Simulation summary

Formula & Space group & System & Functional & Average volume per atom [Å³ per atom] \\
\hline
O1 Sc2 Ti1 & Cmmm, orthorhombic & - & GGA-PBEsol & 15.8 \\
GaAl5PAs5 & P3m1 & +1.2% biaxial strain in the (0001) plane & r²SCAN & 22.9 \\